HfWGeSiO8 (P-1); r²SCAN; mean density of states in a window of roughly ±0.4 eV centred on E_F 0.176 states/eV per atom